Formula & Case & Theory & Remark & Reaction enthalpy at 298 K [eV] \\
\hline
reaction MoOF4(g) + 7/4 chd(g) → Mo(s) + 5/3 C6H6(g) + 1/2 CO2(g) + 4 HF(g) & chd: 1,3-cyclohexadiene & CCSD(T) with measured sublimation enthalpies & - & -0.48 \\
the reaction Ir(CH2CHCHCH2)Cp(g) + 18 H2O(g) → Ir(s) + 9 CO2(g) + 47/2 H2(g) & - & CCSD(T) with measured sublimation enthalpies & - & 6.35 \\
reaction Ru(EtCp)(dmpd)(g) + 38 O3(g) → Ru(s) + 14 CO2(g) + 38 O2(g) + 10 H2O(g) & dmpd: 2,4-dimethylpentadienyl & ωB97M-V with measured sublimation enthalpies & this method missed its lab check & -153.94 \\
reaction Rh(C2H4)2(acac)(g) + 3 (CH3)2NNH2(g) → Rh(s) + 3 CH3NCH2(g) + 2 C2H4(g) + 3 HCN(g) + 2 CO(g) + 13/2 H2(g) & acac: acetylacetonate & ωB97M-V with measured sublimation enthalpies & this method missed its lab check & 5.84 \\